Simulation summary

Within PBEsol on HSE06 geometries, a Ni_Hf center in monoclinic hafnium dioxide (charge 0, spin 1, about C1 symmetry, nucleus: Hf with 7 O at 2.04 to 2.25 Å, 3.82 Å from the atom with the most spin) (remark: hardly checked against measurements for such a metal; the ground state is unsure; not a gapped ground state in this method; the isotropic part lacks core polarization) is found to have an isotropic hyperfine coupling constant of ¹⁷⁷Hf of -6.18 MHz and a ¹⁷⁷Hf anisotropic hyperfine parameter b (A∥ = a + 2b) of -0.11 MHz.

Within r2SCAN+rVV10, OH-bearing a-Al2O3 + 5.4 HCl(ads)/nm² in a rearranged geometry (1.11 nm² cell) (remark: a rebuilt layer, which a real surface needn't reach; one patch of a glass that a learned potential made) is found to have a valence band maximum of the slab's upper half relative to vacuum of -7.69 eV and a CBM of the slab's upper half vs. vacuum of -3.16 eV.

an isolated slab with 8 metal-atom layers built from bulk P21/c Hf0.5Zr0.5O2 in the (011) orientation (Hf and Zr in alternate planes, at +1.5% biaxial strain, bare) was studied in r2SCAN on r2SCAN+rVV10 geometries (remark: not checked against measurements), where its surface energy per unit area (mean of both faces, relative to the equally strained crystal) equals 1.60 J/m^2, its E − E_bulk(monoclinic P21/c, unstrained) equals 493.1 meV per cation, its total energy of the uncleaved crystal at matching strain relative to that of undeformed monoclinic bulk (space group P21/c) equals 8.0 meV per cation and its magnitude of the vacuum-level offset between the two faces equals 0.04 eV.

Co impurity at the hcp Ru (10-13)[1-210] symmetric tilt GB (substituting for Ru, 1.5 solute atoms per nm²) was studied in DFT-PBEsol (remark: the functionals differ on the solute's moment), where its Co solute magnetic moment equals 0.36 μ_B.

the C6H6(a) + O(a) → cyclo[CCHCHCHCHCH](a) + OH(a) step on the W(110) slab was studied in r2SCAN+rVV10//rev-vdW-DF2 (remark: the same calculation in rev-vdW-DF2 missed its lab check), where its Ea relative to separately adsorbed reactants equals 1.59 eV.

Within scalar-relativistic LDA, a free pair of neutral sodium and sulfur atoms (lowest electronic state found, classical scattering by the repulsive part of the potential, by centre-of-mass energy) (remark: not checked against measurements) is found to have a momentum-transport cross section for collisions at 100 eV of 2.41 Å², a momentum-transport cross section for collisions at 300 eV of 1.35 Å², a momentum-transport cross section for collisions at 1000 eV of 0.617 Å² and a momentum-transport cross section for collisions at 3000 eV of 0.244 Å².

B on Si's site next to Ge on Si's site in alpha-quartz SiO2 [P3221] (charge 0, spin 1/2, about C1 symmetry, nucleus: Si with 4 O at 1.61 to 1.62 Å, 3.33 Å from the atom with the most spin) was studied in r2SCAN on HSE06 geometries (remark: the isotropic part lacks core polarization), where its isotropic part of the ²⁹Si hyperfine tensor equals 0.15 MHz and its b(²⁹Si) (A∥ = a + 2b) equals -0.38 MHz.

Within HSE06 on r2SCAN geometries, an O atom (bonded to 2 In and 1 Ga; 2.79 Å from the defect) at an O vacancy holding two H (charge 0; as two H on metals; the missing O was bonded to 2 In and 1 Zn; nearest metals In at 2.1 Å, In at 2.5 Å, Zn at 2.5 Å, Zn at 2.6 Å and Zn at 3.7 Å) in amorphous InGaZnO4 with a low mass density of 4.75 g cm⁻³ (remark: such values missed their lab check; a learned potential made the glass) is found to have a C_Q(¹⁷O) of 6.14 MHz.